Computed values

SnRb₂F₆ (P3̄m1) by r²SCAN -> per-atom electron population of the occupied Rb(4p) states 6.0, DOS-weighted average of E − E_VBM over occupied Rb 4p states -6.21 eV, per-atom electron population of the occupied Sn(5s) states 0.5, DOS-weighted average of E − E_VBM over occupied Sn 5s states -4.69 eV, per-atom electron population of the occupied Sn(5p) states 0.7, DOS-weighted average of E − E_VBM over occupied Sn 5p states -2.45 eV
Fe2Pd3Pt3 (Pmmm) by r²SCAN -> per-atom electron population of the occupied Fe(3d) states 6.3, occupied Fe 3d band centre relative to EF -4.18 eV, per-atom electron population of the occupied Pd(4d) states 9.3, occupied Pd 4d band centre relative to EF -3.23 eV, per-atom electron population of the occupied Pt(5d) states 9.0, occupied Pt 5d band centre relative to EF -3.45 eV
AuNi₄Ho (F4̄3m) by r²SCAN -> per-atom electron population of the occupied Ho(5d) states 2.6, occupied Ho 5d band centre relative to EF -2.79 eV, per-atom electron population of the occupied Ni(3d) states 8.9, occupied Ni 3d band centre relative to EF -1.60 eV, per-atom electron population of the occupied Au(5d) states 9.6, occupied Au 5d band centre relative to EF -4.70 eV
AgAl₃B₄O₁₂ (R32) by r²SCAN -> per-atom electron population of the occupied O(2p) states 5.0, occupied O 2p band centre relative to EF -3.19 eV
Al₅GaNi₆ (Cmmm) by r²SCAN -> per-atom electron population of the occupied Al(3p) states 2.4, occupied Al 3p band centre relative to EF -4.63 eV
TaVRu2 (P4/mmm) by r²SCAN -> per-atom electron population of the occupied Ta(5d) states 3.9, occupied Ta 5d band centre relative to EF -2.65 eV, per-atom electron population of the occupied V(3d) states 3.8, occupied V 3d band centre relative to EF -2.94 eV, per-atom electron population of the occupied Ru(4d) states 7.3, occupied Ru 4d band centre relative to EF -3.17 eV
B₂CS (I4̄2d) by r²SCAN -> per-atom electron population of the occupied B(2p) states 2.1, per-atom electron population of the occupied C(2p) states 3.4, DOS-weighted average of E − E_VBM over occupied C 2p states -4.46 eV, per-atom electron population of the occupied S(3p) states 4.0, DOS-weighted average of E − E_VBM over occupied S 3p states -5.99 eV
Mn₂SrS₄ (Fdd2) by r²SCAN -> per-atom electron population of the occupied Mn(3d) states 5.3, DOS-weighted average of E − E_VBM over occupied Mn 3d states -2.94 eV, per-atom electron population of the occupied S(3p) states 5.0, DOS-weighted average of E − E_VBM over occupied S 3p states -2.57 eV
VRuBaO₆ (P312) by r²SCAN -> per-atom electron population of the occupied O(2p) states 4.9, DOS-weighted average of E − E_VBM over occupied O 2p states -3.12 eV
AlAu₂MgCa (I4̄m2) by r²SCAN -> per-atom electron population of the occupied Au(5d) states 9.7, occupied Au 5d band centre relative to EF -5.27 eV, per-atom electron population of the occupied Al(3p) states 2.8, occupied Al 3p band centre relative to EF -3.19 eV
SmZn3 (Pnma) by r²SCAN -> per-atom electron population of the occupied Sm(5d) states 3.0, occupied Sm 5d band centre relative to EF -1.91 eV, per-atom electron population of the occupied Zn(3d) states 10, occupied Zn 3d band centre relative to EF -7.26 eV
AuPt₃La₂Ge₄ (P4̄m2) by r²SCAN -> per-atom electron population of the occupied Au(5d) states 9.5, occupied Au 5d band centre relative to EF -5.19 eV, per-atom electron population of the occupied Ge(4s) states 1.4, occupied Ge 4s band centre relative to EF -9.09 eV, per-atom electron population of the occupied Ge(4p) states 2.8, occupied Ge 4p band centre relative to EF -3.64 eV
SnCuRu₂Sc₄ (R3̄m) by r²SCAN -> per-atom electron population of the occupied Sc(3d) states 1.9, occupied Sc 3d band centre relative to EF -2.07 eV, per-atom electron population of the occupied Ru(4d) states 7.6, occupied Ru 4d band centre relative to EF -2.03 eV, per-atom electron population of the occupied Cu(3d) states 9.7, occupied Cu 3d band centre relative to EF -3.33 eV
Ta6FeAl (Pm-3) by r²SCAN -> per-atom electron population of the occupied Ta(5d) states 4.1, occupied Ta 5d band centre relative to EF -2.12 eV, per-atom electron population of the occupied Fe(3d) states 6.7, occupied Fe 3d band centre relative to EF -2.28 eV, per-atom electron population of the occupied Al(3p) states 2.4, occupied Al 3p band centre relative to EF -3.12 eV
Mg₂MoO₇Se (P2₁) by r²SCAN -> per-atom electron population of the occupied Mo(4d) states 3.4, DOS-weighted average of E − E_VBM over occupied Mo 4d states -3.79 eV, per-atom electron population of the occupied Se(4p) states 2.1, DOS-weighted average of E − E_VBM over occupied Se 4p states -4.60 eV, per-atom electron population of the occupied O(2p) states 5.0, DOS-weighted average of E − E_VBM over occupied O 2p states -2.26 eV
ZnSbBO₅ (C2/c) by r²SCAN -> per-atom electron population of the occupied B(2p) states 1.0, DOS-weighted average of E − E_VBM over occupied B 2p states -5.30 eV, per-atom electron population of the occupied O(2p) states 5.1, DOS-weighted average of E − E_VBM over occupied O 2p states -3.08 eV
C₈H₁₃BaCoNO₁₀ (P1̄) by r2SCAN+U+rVV10 -> per-atom electron population of the occupied O(2p) states 4.8, DOS-weighted average of E − E_VBM over occupied O 2p states -3.90 eV, per-atom electron population of the occupied N(2p) states 3.4, DOS-weighted average of E − E_VBM over occupied N 2p states -4.92 eV, per-atom electron population of the occupied H(1s) states 0.6, DOS-weighted average of E − E_VBM over occupied H 1s states -6.00 eV
BiZr2O2 (I4/mmm) by r²SCAN -> per-atom electron population of the occupied Bi(6s) states 1.7, occupied Bi 6s band centre relative to EF -11.67 eV, per-atom electron population of the occupied Bi(6p) states 3.8, occupied Bi 6p band centre relative to EF -3.00 eV, per-atom electron population of the occupied Zr(4d) states 2.3, occupied Zr 4d band centre relative to EF -4.35 eV
KRaAs (Pnma) by r2SCAN+rVV10 -> per-atom electron population of the occupied K(3p) states 6.0, DOS-weighted average of E − E_VBM over occupied K 3p states -14.63 eV, per-atom electron population of the occupied As(4s) states 1.8, DOS-weighted average of E − E_VBM over occupied As 4s states -8.55 eV, per-atom electron population of the occupied As(4p) states 4.9, DOS-weighted average of E − E_VBM over occupied As 4p states -0.64 eV
AuFrBr₃ (I4/mmm) by r2SCAN+rVV10 -> per-atom electron population of the occupied Au(5d) states 9.4, DOS-weighted average of E − E_VBM over occupied Au 5d states -3.42 eV, per-atom electron population of the occupied Br(4p) states 5.5, DOS-weighted average of E − E_VBM over occupied Br 4p states -2.27 eV
WMo2 (Cmmm) by r²SCAN -> per-atom electron population of the occupied W(5d) states 4.8, occupied W 5d band centre relative to EF -3.09 eV, per-atom electron population of the occupied Mo(4d) states 5.2, occupied Mo 4d band centre relative to EF -3.02 eV
CaCu8P4 (I4/m) by r²SCAN -> per-atom electron population of the occupied Cu(3d) states 9.7, occupied Cu 3d band centre relative to EF -3.42 eV, per-atom electron population of the occupied P(3p) states 4.3, occupied P 3p band centre relative to EF -4.11 eV
SnY₆Sb₅ (C2/m) by r2SCAN+rVV10 -> per-atom electron population of the occupied Y(4d) states 2.0, per-atom electron population of the occupied Sn(5s) states 1.4, occupied Sn 5s band centre relative to EF -6.67 eV, per-atom electron population of the occupied Sn(5p) states 3.2, occupied Sn 5p band centre relative to EF -1.00 eV, per-atom electron population of the occupied Sb(5s) states 1.5
NbMoGaC (P63mc) by r²SCAN -> per-atom electron population of the occupied Nb(4d) states 4.1, occupied Nb 4d band centre relative to EF -3.48 eV, per-atom electron population of the occupied Mo(4d) states 5.1, occupied Mo 4d band centre relative to EF -3.50 eV, per-atom electron population of the occupied Ga(4s) states 1.1, occupied Ga 4s band centre relative to EF -6.76 eV